formula; space group; functional; remark; result
CuY2S3; #164; SCAN; -; DOS near EF (about ±0.2 eV) 0.241 states/eV per atom
RbInC2O6; #148; mBEEF; doubtful; effective mass of electrons 0.91 m0